Simulation summary

monoclinic ZrO₂, As on the O site (As(O)), 4e site, 3 Zr + 1 O neighbors, mean distance 2.21 Å by DD-RSH-CAM → shortest As–Zr separation, defect charge -1 2.48 angstrom, Δr(As) from the lattice site, q = -1 1.03 angstrom